DFT results

* InSn<sub>2</sub>S<sub>6</sub> (space group P-3m1): RPBE (remark: on (0001)) PZC (RPBE) 1.50 V, double-layer capacitance (RPBE) 8.4 μF/cm²
* Co<sub>9</sub>Ge (space group P2<sub>1</sub>/m): RPBE (remark: on (001)) PZC (RPBE) -0.45 V, double-layer capacitance (RPBE) 16.8 μF/cm²